Simulation summary

MgAg2La (Fm-3m); DFT-PBEsol; D(E) averaged from about 0.2 eV below to about 0.2 eV above E_F 0.883 states/eV per atom; mean Fermi velocity ⟨v_F⟩ 4.170 10⁵ m/s
As2CaPd2 (I4/mmm), (100) facet, 4.3 Å thick; DFT (LDA) (remark: doubtful); D(E) averaged from about 0.2 eV below to about 0.2 eV above E_F 0.436 states/eV per atom
Cu2SeTe (Pmm2), nanosheet, 1L nanosheet; r2SCAN+rVV10 (remark: doubtful); D(E) averaged from about 0.2 eV below to about 0.2 eV above E_F 0.358 states/eV per atom
Ni2MnGa (I4/mmm), (100) surface, 3.7 Å film; vdW-DF-C09; D(E) averaged from about 0.2 eV below to about 0.2 eV above E_F 0.588 states/eV per atom; DOS spin polarization near E_F -9.30 %; maximum local spin moment 3.937 μ_B